Calculated properties

formula & space group & case & theory & remark & result \\
\hline
gaseous Zr(OH) & - & - & ωB97M(2)//PBE0-D3(BJ) & - & energy of the quartet relative to the doublet 30.7 kJ/mol \\
nitrogen-on-oxygen substitutional defect in amorphous indium-gallium-zinc oxide (In:Ga:Zn molar ratio of 1:2:1) & - & site-averaged value & r²SCAN & a learned potential made the glass; not checked against measurements, and a related check on crystals missed & ε(+1/−1) − E_v 0.82 eV \\
ordered Ga0.125Al0.875N & #8 & Y_Al, ordered-alloy cell, site 2a, N coordination number 4, mean interatomic distance to these N atoms 1.90 Å & r²SCAN with HSE06 band edges + a polaron self-interaction correction & such peaks were too low in GaN & emission maximum assuming radiative electron capture by a center of charge +1 4.19 eV \\
single gas-phase pair of neutral Ar and Lu atoms & - & lowest-energy state found, classical scattering from the repulsive branch, as a function of c.m. collision energy & scalar-relativistic r²SCAN & not checked against measurements & cross section for momentum transfer at an energy of 100 eV 4.29 Å²; cross section for momentum transfer at an energy of 300 eV 2.58 Å²; cross section for momentum transfer at an energy of 1000 eV 1.36 Å²; cross section for momentum transfer at an energy of 3000 eV 0.706 Å² \\